formula	case	functional	remark	result
bare Ru(0001)	reaction HfCp(NMe2)3 → C11H22HfN3* + H* (by C-H scission; HfCp(NMe2)3 = (cyclopentadienyl)tris(dimethylamido)hafnium) at a full inhibitor layer of butanal (bound by butanal → C4H7O* + ½ H2; 3.8 per nm²), 1.57 nm² cell, gas at 10 Pa	transition-state theory on r2SCAN+rVV10	not checked against measurements; a product has no bond to the surface, and might desorb; an unconfirmed saddle; with estimated vibrations	lg(k_rev/s⁻¹), T = 250 °C 7.3
wurtzite Al0.67Sc0.33N(0001) thin-film capacitor with its top and bottom Pt(111) electrodes shorted together	8 cation planes thick, ordered alloy with zigzag chains of the rarer cation, fcc Pt strained to fit the film, single domain, with 1 N added for each outermost cation at its top interface, polarized toward the top interface	TASK on r2SCAN+rVV10 geometries	not checked against measurements	shift in the top-electrode electron injection barrier, referenced to the stoichiometric interface -0.53 eV
amorphous In-Ga-Zn oxide (In:Ga:Zn = 3:1:2)	O atom (bonded to 3 In and 1 Zn; 3.75 Å from the defect) at interstitial H (charge +1; as a hydroxyl; nearest metals In at 2.6 Å, In at 2.6 Å, In at 2.7 Å, In at 3.1 Å and In at 3.3 Å)	r²SCAN	such values missed their lab check; a learned potential made the glass	¹⁷O quadrupole coupling constant (C_Q) -1.51 MHz; EFG asymmetry parameter η 0.78
Si0.5Ge0.5(100)-(2×1) surface, each dimer atom capped by one F	etch step (*Si)2GeF2 → the surface without it + GeF2(g) (GeF2 leaving; once the site has reacted with 1 F2), bonded neighbors of one Ge in the initial state: F (1.72 Å), F (1.77 Å), Si (2.39 Å), Si (2.40 Å), lateral cell area 1.22 nm²	r2SCAN+rVV10	one random arrangement of the alloy	ΔZPE‡ -0.05 eV; zero-point energy correction to the reaction energy, products separated -0.09 eV
amorphous Al2O3 surface bearing 7.2 OH groups per nm²	dimethylbis(methylcyclopentadienyl)hafnium adsorbed, lateral cell area: 2.22 nm²	transition-state theory on r2SCAN+rVV10	not checked against measurements; includes a surface proton's move; one patch of a glass that a learned potential made; the slab has a lower form	activation energy of non-dissociative desorption at 250 °C (Arrhenius) 0.94 eV; log10(A_des / s⁻¹) for molecular desorption at 250 °C 18.0; common logarithm of k_des in s⁻¹ for the molecularly adsorbed species leaving intact at 150 °C 6.7; common logarithm of k_des in s⁻¹ for the molecularly adsorbed species leaving intact at 250 °C 8.9; common logarithm of k_des in s⁻¹ for the molecularly adsorbed species leaving intact at 350 °C 10.3; common logarithm of k_des in s⁻¹ for the molecularly adsorbed species leaving intact at 450 °C 11.4
amorphous HfO2 bearing 6.7 OH groups per square nanometer	Sn atom (in C8H25N4Sn; bonded to 4 N, and to 2 O of the surface) of reacted Sn(NMe2)4 (turned into C8H25N4Sn (with H from the slab, on Hf and O)), 0.84 nm⁻² coverage	PBEsol ΔSCF on r2SCAN+rVV10 geometries	not checked against measurements; one small patch, and a learned potential made the glass; other products may be lower	core-level Sn 3d5/2 binding-energy shift (relative to Sn bonded to 4 N in gaseous Sn(NMe2)4) -0.47 eV
amorphous indium gallium oxide (1:5 In:Ga) with one O replaced by F	O site originally coordinated by two Ga at 1.84 and 1.87 Å and one In at 2.09 Å	HISS	a learned potential made the glass; not checked against measurements; one site in one model; includes a lasting rearrangement of the glass	transition level (+/−) below E_c 0.01 eV
nitrided SiO2/4H-SiC (polar faces)	Si atom (bonded to 4 O at 1.62 to 1.63 Å; 5.5 Å into the amorphous SiO2 from the interface at the C face (000-1) of 4H-SiC) in a stack	HSE06 ΔSCF	atoms' shifts narrowly missed their lab check; one small model of the interface; the frozen core made Si's shifts 12% too large in test molecules; includes this model's interface dipole	Si 2p core-electron binding energy shift (ΔCEBE), with the 4H-SiC interior average set to zero 2.71 eV